Relaxed structures from a DFT study of Ti on In's site at the In core of the 30° Shockley partial in InP (F-43m)

They can include metastable forms and reference structures, such as a clean host or a free molecule. Learned potentials proposed many of the starting structures, and made any amorphous part.

The defect in the dipole's cell (In287P288Ti, charge -1, net moment 1.2 μB), relaxed in r2SCAN:
576
Lattice="22.3452 -20.4671 0.9988 21.172 20.4671 -0.9253 0 0 16.707" pbc="T T T"
P 13.004 9.794 -0.405
In 27.551 7.216 -0.253
P 27.514 9.773 -0.256
In 15.432 10.636 -0.275
In 29.911 10.637 -0.343
P 17.895 6.389 -0.226
P 25.144 6.373 -0.193
In 20.314 7.227 -0.19
P 20.284 9.783 -0.205
In 22.698 10.628 -0.201
P 15.464 13.198 -0.249
P 22.698 13.185 -0.161
In 17.889 14.045 -0.17
In 25.104 14.035 -0.197
In 25.227 3.817 -0.13
P 17.962 16.603 -0.076
P 25.13 16.59 -0.112
In 20.386 17.47 -0.054
In 15.857 0.442 0.035
In 22.94 0.414 0.025
P 13.52 -0.48 0.14
In 28 -2.978 0.237
In 13.548 -3.035 0.293
P 30.528 -7.224 0.391
P 32.973 -3.735 0.368
In 11.177 -6.568 0.484
In 32.947 -6.315 0.484
P 11.225 -4.052 0.495
P 8.738 -7.288 0.621
In 6.347 -3.006 0.741
In 35.409 -2.917 0.848
P 6.392 -0.443 0.876
In 4.059 0.469 0.996
P 42.958 -0.438 1.101
In 40.563 0.426 1.167
P 4.403 3.005 1.245
P 35.607 -0.382 1.274
In 6.857 3.834 1.306
P 6.92 6.391 1.42
In 35.875 3.888 1.484
P 9.973 -0.638 1.639
P 33.432 3.16 1.627
P 35.961 6.437 1.552
In 9.359 7.209 1.617
P 11.891 2.923 1.718
In 31.155 7.254 1.681
P 31.136 9.807 1.719
In 11.794 10.677 1.665
In 14.302 3.826 1.846
P 14.243 6.385 1.764
P 28.763 6.379 1.828
P 16.652 9.789 1.825
In 26.312 10.625 1.839
In 28.828 3.817 1.889
P 21.525 6.377 1.906
In 16.668 7.23 1.853
In 23.937 7.222 1.895
P 23.904 9.779 1.885
In 19.073 10.634 1.882
P 19.09 13.193 1.921
P 26.305 13.181 1.876
In 21.505 14.045 1.937
P 31.266 -0.449 1.983
P 19.187 2.976 1.956
P 26.429 2.966 1.964
In 21.6 3.822 1.971
P 21.564 16.604 2.031
In 23.976 17.469 2.002
P 24.173 -0.443 2.112
In 12.244 0.412 2.143
In 19.347 0.427 2.135
In 26.573 0.412 2.075
In 21.929 -16.618 2.249
P 16.947 -0.428 2.185
P 19.521 -17.481 2.295
P 22.003 -14.06 2.334
In 24.419 -13.21 2.34
In 21.993 -6.393 2.338
P 21.927 -3.838 2.263
In 17.101 -2.981 2.298
In 24.341 -2.993 2.271
In 33.501 0.693 2.327
In 17.192 -13.196 2.394
P 24.444 -10.65 2.371
P 17.198 -10.641 2.424
In 19.606 -9.795 2.373
In 26.865 -9.805 2.416
P 19.582 -7.239 2.356
P 26.856 -7.246 2.385
In 14.751 -6.408 2.446
P 14.708 -3.851 2.407
P 29.234 -3.835 2.358
In 31.654 -2.945 2.396
In 29.278 -6.392 2.46
In 9.963 -3.103 2.48
P 31.726 -10.681 2.561
In 12.374 -9.827 2.56
P 12.356 -7.275 2.607
P 34.161 -7.214 2.6
In 7.533 -6.438 2.716
In 36.595 -6.393 2.827
P 7.559 -3.887 2.778
In 7.824 0.429 2.808
P 36.654 -3.832 2.918
In 39.101 -3.004 3.018
P 2.971 -0.438 3.103
P 39.361 -0.454 3.236
In 0.582 0.436 3.162
In 36.969 0.379 3.342
P 8.133 2.93 3.378
P 37.058 2.967 3.542
In 10.591 3.726 3.747
P 10.584 6.312 3.727
In 34.771 7.268 3.66
In 32.367 3.99 3.808
P 32.342 6.518 3.794
In 13 7.216 3.835
P 13.005 9.79 3.773
In 29.93 10.644 3.82
In 27.559 7.234 3.916
P 27.526 9.79 3.917
In 15.429 10.641 3.903
P 15.453 13.205 3.929
P 15.527 2.972 3.972
P 30.028 2.967 3.974
In 17.954 3.818 4.029
In 25.22 3.822 4.043
P 17.888 6.376 3.953
P 25.153 6.378 3.981
In 20.307 7.223 3.989
P 20.286 9.781 3.971
In 22.7 10.633 3.976
P 22.714 13.193 4.014
In 17.879 14.045 4.011
In 25.124 14.05 3.979
In 30.118 0.388 4.107
P 22.817 2.97 4.067
P 17.941 16.603 4.113
P 25.19 16.612 4.062
In 20.361 17.466 4.127
P 27.729 -0.452 4.201
P 20.582 -0.437 4.209
In 15.659 0.426 4.235
In 22.976 0.419 4.192
P 23.125 -17.473 4.335
In 25.546 -16.612 4.34
In 20.719 -2.989 4.346
In 18.288 -16.628 4.381
P 25.626 -14.054 4.433
In 20.791 -13.21 4.426
P 23.206 -7.243 4.435
In 18.377 -6.395 4.448
P 18.318 -3.841 4.38
P 25.563 -3.847 4.378
In 27.982 -2.994 4.421
P 13.221 -0.437 4.367
P 18.382 -14.065 4.469
In 28.052 -13.208 4.5
P 20.809 -10.65 4.46
P 28.09 -10.645 4.516
In 16 -9.8 4.524
In 23.224 -9.801 4.455
P 15.975 -7.248 4.517
In 25.626 -6.402 4.462
P 32.988 -3.728 4.544
In 13.476 -2.987 4.473
P 13.601 -10.656 4.619
In 30.518 -9.794 4.629
P 30.531 -7.22 4.568
In 11.114 -6.362 4.668
In 32.952 -6.311 4.66
P 11.059 -3.771 4.689
P 8.735 -7.268 4.791
In 6.433 -3 4.909
In 35.452 -2.967 5.02
P 6.735 -0.44 5.001
In 4.291 0.428 5.138
In 33.589 0.668 5.131
P 42.875 -0.441 5.291
In 40.484 0.43 5.37
P 4.441 2.983 5.411
P 35.832 -0.465 5.478
In 6.881 3.818 5.462
P 6.932 6.381 5.583
In 35.945 3.901 5.668
P 35.976 6.448 5.737
In 9.364 7.209 5.785
In 11.794 10.677 5.84
P 11.842 2.887 5.925
P 33.559 3.115 5.865
P 14.23 6.362 5.946
In 31.137 7.3 5.899
P 31.127 9.842 5.91
In 14.274 3.796 6.036
In 28.811 3.833 6.039
P 28.756 6.392 6.002
In 16.657 7.219 6.028
P 16.648 9.781 5.998
In 26.312 10.619 6.015
P 19.192 2.976 6.13
P 26.416 2.97 6.139
In 21.604 3.821 6.148
P 21.528 6.376 6.081
In 23.94 7.22 6.069
P 23.904 9.776 6.06
In 19.071 10.628 6.057
P 19.093 13.187 6.092
P 26.3 13.173 6.058
In 21.508 14.044 6.108
P 31.47 -0.378 6.18
P 21.572 16.603 6.194
In 23.982 17.478 6.159
P 16.967 -0.436 6.282
P 24.149 -0.445 6.305
In 19.362 0.426 6.27
In 26.539 0.416 6.276
In 21.907 -16.615 6.422
P 21.925 -3.839 6.449
P 19.493 -17.477 6.461
P 21.995 -14.057 6.51
In 24.411 -13.2 6.517
P 24.444 -10.641 6.546
P 19.581 -7.236 6.541
In 21.993 -6.394 6.52
P 14.709 -3.857 6.534
P 29.259 -3.812 6.531
In 17.101 -2.987 6.454
In 24.337 -2.995 6.453
In 17.205 -13.187 6.571
P 17.203 -10.634 6.609
In 19.61 -9.792 6.555
In 26.867 -9.796 6.595
P 26.865 -7.235 6.561
In 14.758 -6.411 6.604
In 29.29 -6.375 6.636
In 31.682 -2.903 6.57
In 12.099 0.4 6.562
P 31.727 -10.683 6.735
In 12.375 -9.824 6.699
P 12.359 -7.276 6.697
P 34.159 -7.215 6.778
In 7.529 -6.456 6.902
In 9.927 -3.1 6.917
In 36.592 -6.397 7.018
P 7.529 -3.909 6.998
P 36.642 -3.839 7.128
In 39.082 -2.992 7.208
P 3.001 -0.426 7.191
In 7.681 0.448 7.233
In 0.604 0.437 7.277
P 39.302 -0.439 7.461
In 36.909 0.456 7.603
P 8.088 2.967 7.579
P 9.931 -0.629 7.745
P 37.094 3.011 7.751
In 34.76 7.284 7.838
In 10.561 3.746 7.941
P 10.574 6.326 7.906
P 13.004 9.793 7.949
In 32.358 3.913 7.957
P 32.35 6.465 7.961
In 12.995 7.22 8.011
In 29.908 10.643 8.011
P 15.559 2.977 8.146
P 29.997 3.004 8.137
P 17.896 6.389 8.129
In 27.55 7.218 8.101
P 20.286 9.783 8.149
P 27.514 9.775 8.098
In 15.433 10.635 8.08
P 15.464 13.197 8.106
In 30.182 0.457 8.214
P 22.813 2.967 8.25
In 17.973 3.837 8.203
In 25.219 3.819 8.227
P 25.144 6.374 8.162
In 20.316 7.227 8.165
In 22.7 10.627 8.153
P 22.7 13.184 8.192
In 17.889 14.044 8.183
In 25.106 14.034 8.156
P 25.13 16.59 8.241
P 27.788 -0.433 8.347
P 17.962 16.602 8.277
In 20.386 17.47 8.299
P 20.536 -0.432 8.395
In 15.858 0.443 8.389
In 22.94 0.414 8.38
P 23.127 -17.473 8.495
In 25.552 -16.614 8.496
In 20.702 -2.984 8.524
P 13.521 -0.479 8.494
In 18.325 -16.617 8.577
P 18.391 -14.057 8.65
P 25.629 -14.057 8.597
In 20.798 -13.204 8.608
P 20.818 -10.646 8.638
In 23.231 -9.797 8.635
P 23.215 -7.239 8.611
In 18.363 -6.388 8.627
In 25.634 -6.393 8.637
P 18.295 -3.832 8.559
P 25.577 -3.837 8.553
In 13.549 -3.034 8.647
In 27.997 -2.978 8.589
In 28.058 -13.221 8.666
P 28.09 -10.655 8.69
In 15.985 -9.793 8.702
P 15.955 -7.237 8.698
P 30.528 -7.225 8.745
P 32.973 -3.737 8.723
P 13.574 -10.626 8.797
In 30.516 -9.799 8.804
In 11.177 -6.567 8.837
In 32.947 -6.317 8.838
P 11.226 -4.051 8.849
P 8.738 -7.283 8.974
In 6.348 -3.008 9.093
In 35.412 -2.922 9.205
P 6.392 -0.444 9.228
In 4.059 0.469 9.348
P 42.958 -0.438 9.454
In 40.563 0.426 9.52
P 35.613 -0.388 9.637
P 4.401 3.005 9.597
In 6.856 3.834 9.659
P 6.92 6.391 9.773
In 35.927 3.893 9.863
P 35.969 6.443 9.908
P 9.973 -0.638 9.992
P 33.521 3.142 10.047
In 9.359 7.209 9.97
In 11.794 10.677 10.018
P 11.891 2.923 10.072
P 14.244 6.385 10.118
In 31.145 7.289 10.059
P 31.131 9.835 10.083
In 14.302 3.827 10.199
P 28.763 6.387 10.184
In 16.668 7.23 10.206
P 16.653 9.789 10.179
P 23.906 9.778 10.239
In 19.073 10.634 10.236
In 26.314 10.624 10.196
P 26.306 13.181 10.231
P 31.266 -0.449 10.338
P 19.192 2.978 10.313
P 26.431 2.97 10.318
In 21.607 3.822 10.332
In 28.829 3.827 10.254
P 21.528 6.377 10.261
In 23.94 7.221 10.252
P 19.091 13.192 10.274
In 21.506 14.045 10.29
In 26.579 0.416 10.428
P 21.565 16.603 10.384
In 23.977 17.469 10.356
P 16.948 -0.426 10.539
P 24.177 -0.44 10.465
In 12.243 0.412 10.497
In 19.348 0.428 10.489
P 19.524 -17.481 10.647
In 21.932 -16.618 10.601
P 21.929 -3.836 10.616
In 24.343 -2.991 10.624
P 22.004 -14.06 10.687
In 17.2 -13.19 10.748
In 24.42 -13.209 10.693
P 24.444 -10.65 10.724
In 19.61 -9.792 10.727
P 19.584 -7.236 10.71
P 26.856 -7.245 10.738
In 21.995 -6.391 10.692
P 29.232 -3.835 10.711
In 17.103 -2.979 10.652
In 31.653 -2.948 10.749
In 33.504 0.679 10.684
P 17.202 -10.636 10.777
In 26.865 -9.805 10.769
In 14.753 -6.404 10.8
In 29.278 -6.392 10.814
P 14.71 -3.848 10.761
In 9.963 -3.102 10.834
P 31.726 -10.681 10.914
In 12.375 -9.818 10.918
P 12.357 -7.268 10.962
P 34.162 -7.214 10.954
In 7.534 -6.438 11.072
P 7.56 -3.887 11.132
In 36.595 -6.392 11.183
In 7.823 0.429 11.161
P 36.654 -3.831 11.276
In 39.103 -3.006 11.372
P 2.972 -0.438 11.456
In 0.583 0.437 11.515
P 39.366 -0.457 11.592
In 36.977 0.379 11.705
P 8.132 2.93 11.73
P 37.095 2.962 11.915
In 34.775 7.27 12.017
In 10.591 3.726 12.101
P 10.583 6.312 12.08
P 13.005 9.791 12.126
In 32.385 3.994 12.171
P 32.344 6.522 12.15
In 12.999 7.216 12.188
In 29.929 10.651 12.188
P 15.527 2.972 12.325
P 30.042 2.97 12.326
P 17.888 6.377 12.307
P 25.157 6.379 12.338
In 20.308 7.223 12.343
In 27.563 7.233 12.279
P 20.286 9.782 12.325
P 27.527 9.79 12.275
In 15.429 10.641 12.257
In 22.701 10.633 12.33
P 15.453 13.205 12.283
In 25.124 14.05 12.333
P 22.834 2.974 12.428
In 17.954 3.819 12.383
In 25.242 3.823 12.41
P 22.715 13.193 12.368
In 17.879 14.044 12.365
P 25.19 16.613 12.416
In 22.98 0.421 12.545
In 30.124 0.391 12.467
P 17.942 16.602 12.467
In 20.363 17.465 12.481
P 20.585 -0.435 12.563
P 27.734 -0.449 12.554
In 15.659 0.426 12.589
P 23.126 -17.472 12.688
In 18.315 -16.625 12.746
In 25.547 -16.611 12.693
P 18.32 -3.838 12.733
P 25.564 -3.844 12.732
In 20.722 -2.987 12.7
P 13.221 -0.435 12.721
P 18.388 -14.063 12.823
P 25.627 -14.054 12.786
In 20.796 -13.207 12.781
P 20.812 -10.647 12.814
In 23.227 -9.799 12.809
P 23.208 -7.241 12.788
In 18.379 -6.393 12.802
In 25.627 -6.4 12.816
In 13.476 -2.985 12.828
In 27.984 -2.991 12.774
In 28.053 -13.207 12.853
P 28.09 -10.644 12.869
In 16.002 -9.798 12.878
P 15.977 -7.246 12.871
P 30.532 -7.218 12.921
P 32.987 -3.725 12.897
P 13.603 -10.654 12.972
In 30.518 -9.792 12.982
In 11.114 -6.359 13.024
In 32.952 -6.308 13.013
P 11.059 -3.769 13.043
P 8.734 -7.262 13.152
In 6.434 -3 13.263
In 35.45 -2.956 13.375
P 6.736 -0.44 13.354
In 4.292 0.429 13.491
In 33.584 0.703 13.492
P 42.879 -0.442 13.645
In 40.49 0.43 13.724
P 35.824 -0.453 13.836
P 4.441 2.984 13.765
In 6.881 3.818 13.816
P 6.932 6.381 13.936
In 35.946 3.895 14.017
P 35.979 6.445 14.091
In 9.364 7.209 14.138
In 11.794 10.679 14.193
P 11.841 2.887 14.278
P 33.54 3.16 14.277
P 14.23 6.362 14.299
In 31.155 7.285 14.276
P 31.133 9.831 14.269
In 14.272 3.796 14.389
In 28.868 3.832 14.422
P 21.528 6.376 14.435
P 28.766 6.39 14.361
In 16.656 7.219 14.381
In 23.94 7.22 14.424
P 16.648 9.781 14.352
P 23.903 9.776 14.415
In 19.07 10.628 14.411
In 26.311 10.619 14.371
P 19.093 13.187 14.446
P 26.299 13.174 14.413
P 31.473 -0.369 14.541
P 19.194 2.977 14.483
P 26.46 2.975 14.504
In 21.607 3.821 14.501
In 21.508 14.045 14.461
P 21.573 16.604 14.548
In 23.983 17.478 14.513
P 16.968 -0.435 14.635
In 19.363 0.426 14.623
In 26.545 0.418 14.631
P 24.153 -0.441 14.658
P 19.506 -17.478 14.827
In 21.917 -16.614 14.781
P 21.927 -3.836 14.803
In 17.101 -2.987 14.808
In 24.34 -2.992 14.807
P 21.998 -14.056 14.864
In 17.206 -13.189 14.925
In 24.413 -13.198 14.871
P 24.445 -10.64 14.9
In 19.611 -9.791 14.908
In 26.869 -9.795 14.949
P 19.582 -7.235 14.895
P 26.867 -7.233 14.915
In 21.994 -6.392 14.874
P 14.709 -3.857 14.888
P 29.261 -3.81 14.884
In 31.682 -2.895 14.923
In 12.099 0.4 14.916
P 17.204 -10.635 14.962
In 14.758 -6.412 14.957
In 29.291 -6.373 14.99
P 31.727 -10.682 15.088
In 12.376 -9.824 15.053
P 12.36 -7.276 15.051
P 34.159 -7.213 15.131
In 7.528 -6.454 15.26
In 9.926 -3.099 15.271
In 36.592 -6.394 15.371
P 7.528 -3.907 15.353
P 36.642 -3.835 15.48
P 3.002 -0.426 15.544
In 39.083 -2.991 15.561
In 0.606 0.437 15.632
In 7.681 0.448 15.586
P 39.307 -0.439 15.813
P 8.088 2.967 15.933
In 36.916 0.457 15.955
P 9.931 -0.629 16.099
P 37.09 3.011 16.105
In 34.743 7.271 16.188
In 10.561 3.746 16.294
Ti 32.376 3.887 16.297
P 10.574 6.326 16.26
P 32.363 6.349 16.308
In 12.995 7.22 16.364
P 15.557 2.976 16.498
P 30.103 3.021 16.525
In 30.176 0.466 16.572
P 22.819 2.968 16.6
In 17.97 3.837 16.554
P 20.536 -0.432 16.748
P 27.785 -0.434 16.702
P 23.132 -17.474 16.854
In 18.321 -16.616 16.933
In 25.556 -16.614 16.852
P 18.294 -3.833 16.912
P 25.579 -3.836 16.907
In 20.701 -2.984 16.877
P 18.391 -14.057 17.004
P 25.63 -14.056 16.952
In 20.798 -13.204 16.961
In 28.059 -13.22 17.02
P 28.091 -10.654 17.043
P 20.818 -10.646 16.992
In 23.231 -9.797 16.988
P 23.216 -7.239 16.965
In 18.361 -6.391 16.98
In 25.634 -6.393 16.991
P 13.572 -10.637 17.147
In 15.982 -9.8 17.054
P 15.954 -7.242 17.051
In 30.517 -9.798 17.158
